Simulation summary

TcKRb2O4 (1 0 0) [I-4, no. 82], 6.3 Å film; HSE06 hybrid DFT; calculated smallest direct gap 1.988 eV
AgNiCo8 [P3m1, no. 156], Pt incorporated on the Co sublattice (site 5 of 8), 12.5% Pt; HSEsol (remark: doubtful: the cell isn't fully relaxed); density of states within about 0.4 eV of the Fermi level 0.311 states/eV per atom; spin polarisation near the Fermi level -25.09 %; net spin moment of the cell 15.25 μB; largest spin moment on one atom 2.219 μB
CuY3Mg3Ge2 (10-10) [P-62m, no. 189], 18.6 Å film; WC (remark: doubtful: it includes the strain energy of another functional's geometry); surface energy 1.42 J/m2
BiAu4Ba [F-43m, no. 216], Sr incorporated on the Ba sublattice, 12.5% Sr; r2SCAN meta-GGA; lattice constant a 8.198 Å; mean distance from the doped site to its 16 nearest neighbours 3.370 Å; change in volume per atom -0.607 %
Mo3Nb2Ta [Pmma, no. 51], neutral Ta on the Nb site (next to 4 Mo and 4 Nb), 24-atom cell, from the pure elements; HSE06 hybrid DFT (remark: doubtful: it includes the strain energy of another functional's geometry); defect formation energy -0.05 eV
HfZr2Rh2NiAl3 [Amm2], (010) surface, 12.1 Å film; HSE06 hybrid DFT; density of states within about 0.2 eV of the Fermi level 0.471 states/eV per atom
MoNi3 [Pmmn], (001) surface, 8.8 Å film; HSE06 hybrid DFT; calculated band gap 0.00 eV
Sc4PdNi2Zn [R-3m], (10-10) surface, 3.9 Å film; DFT (PBEsol); surface energy 1.53 J/m2
UCu2As2 [P-3m1], Sn substituting for As, 1 in 18; rVV10; density of states within about 0.4 eV of the Fermi level 0.812 states/eV per atom; spin polarisation near the Fermi level 76.38 %; net spin moment of the cell 17.22 μB; largest spin moment on one atom 1.824 μB
Co6Ir2CuRu6 [Cm, no. 8]; r2SCAN meta-GGA (remark: not the ground state; doubtful: it includes the strain energy of another functional's geometry); energy of formation 0.21 eV/atom
IrAsTe [P213, no. 198]; r2SCAN meta-GGA; energy of formation -0.52 eV/atom
Ir3V [P63/mmc, no. 194]; r2SCAN+SOC; energy of formation -0.55 eV/atom
Pt3Co [Pmmm, no. 47]; DFT (PBEsol); energy of formation -0.03 eV/atom
Ru3Co5Si8 [R3], neutral Co vacancy (next to 7 Si), 32-atom cell, from the pure elements; SevenNet-0 (machine-learned potential); defect formation energy 1.23 eV
PtFe (1 0 0) [C2/m, no. 12], 8.6 Å film; vdW-DF2; net moment 1.66 μB/atom
FeNbP [Pnma, no. 62]; mBEEF; density of states within about 0.4 eV of the Fermi level 0.387 states/eV per atom
HfTiSe3Te [P21/m], Nb substituting for Ti, 1 in 4; r2SCAN+D3(BJ); lattice constant a 6.409 Å; lattice constant b 3.689 Å; lattice constant c 12.65 Å; mean distance from the doped site to its 6 nearest neighbours 2.620 Å; change in volume per atom -0.014 %
ZnBeS2 (0 1 0) [Cm, no. 8], 9.0 Å film; r2SCAN+D4; calculated band gap 3.24 eV
La2SeF2Cl2 [R-3m, no. 166]; r2SCAN+D3(BJ); mean electron mass 0.94 m_e
ordered Sn0.5Ge0.5Te (1 0 0) [Fdd2, no. 43], 6.5 Å film; DFT-LDA (remark: doubtful); work function 4.80 eV
PdSc2Mg2 (1 1 0) [I4/mmm, no. 139], 6.9 Å film; r2SCAN meta-GGA; work function 3.45 eV
BaMg4In8 [C2/m], neutral In vacancy (site 1 of 4), 26-atom cell, from the pure elements; MS-B86bl (remark: doubtful: it includes the strain energy of another functional's geometry); defect formation energy 0.90 eV
InGaS2 [P21/m]; HISS; calculated smallest direct gap 2.228 eV
Al6Cu2NiPt [P3m1, no. 156], neutral vacant Cu site (next to 8 Al and 3 Pt), 30-atom cell; MS1; density of states within about 0.4 eV of the Fermi level 0.211 states/eV per atom